First-principles data

ZnAu₂Ni in P4/mmm by LAK → density of electronic states g(E) within roughly 0.2 eV on either side of the Fermi level 0.272 states/eV per atom, average Fermi velocity 5.870 10⁵ m/s
Fe₂Sr₂OS₂H₂ in I4/mmm by DFT-HSE06 (remark: doubtful) → calculated band gap 1.64 eV